aqueous equilibrium [Ce(H2O)8]³⁺ + C4H4O4²⁻ ⇌ [Ce(C4H4O4)(H2O)8]⁺, ligand, in any protonation state: succinate by ωB97M-V/C-PCM//B3LYP-D4 with no outer waters (remark: the same calculation in ωB97M-V/SMD missed its lab check) -> log10 of the stability constant at 25 °C 28.2
formation of [CeF₅(H₂O)]²⁻ and 2 H₂O from [CeF₄(H₂O)₃]⁻ and F⁻ in water by PBE0-D3(BJ)/SMD//B3LYP-D4 with 12 explicit outer waters (remark: the same calculation in ωB97M-V/SMD missed its lab check; the method's mean absolute error on like measurements is 3.3 log units) -> log10 of the stability constant at 25 °C -1.3
binding of C₃H₂O₄²⁻ to [Fe(C₃H₂O₄)(H₂O)₄] in water to give [Fe(C₃H₂O₄)₂(H₂O)₂]²⁻ and 2 H₂O, ligand, in any protonation state: malonate by ωB97M-V/C-PCM//B3LYP-D4 with no outer waters (remark: the same calculation in ωB97M-V/SMD missed its lab check) -> log10 of the stability constant at 25 °C 14.2
displacement of 4 H₂O from aqueous [Ce(H₂O)₈]³⁺ by one C₆H₁₂NO₄⁻ anion to form [Ce(C₆H₁₂NO₄)(H₂O)₄]²⁺, ligand, in any protonation state: bicinate by r2SCAN-D4/SMD//B3LYP-D4 with 12 explicit outer waters (remark: the same calculation in ωB97M-V/SMD missed its lab check; the method's mean absolute error on like measurements is 2.9 log units; Ce's f orbital was held fixed, which can move it by several kJ/mol) -> log10 of the stability constant at 25 °C 8.6